Simulation summary

crystal & system & method & remark & quadrupole coupling C_Q of ⁷¹Ga [MHz] \\
\hline
amorphous InGaZnO4 quenched at 3 K/ps & Ga atom (bonded to 4 O; 3.71 Å from the defect) at interstitial H (charge -1; as H on metal; nearest metals Zn at 1.6 Å, Zn at 1.8 Å, Ga at 3.0 Å, Zn at 3.4 Å and Zn at 3.4 Å) & LAK on r²SCAN geometries & such values missed their lab check; a learned potential made the glass; usually not the lowest form at this charge; includes a lasting rearrangement of the glass & 8.8 \\